At the HSE06 level, Y3PdNiCuSi3 [P-6] (-2.4% biaxial strain in the (0001) plane) shows a D(E) averaged from about 0.2 eV below to about 0.2 eV above EF of 0.242 states/eV per atom, a strain energy of 10.07 meV atom⁻¹ and an average in-plane normal stress (+ tensile, − compressive) of -4.015 GPa.
At the rSCAN level, cubic K2ZrTaC6 [Fm-3m] (using the K2ZrTaO6 cell parameters) shows a D(E) averaged from about 0.2 eV below to about 0.2 eV above EF of 0.527 states/eV per atom.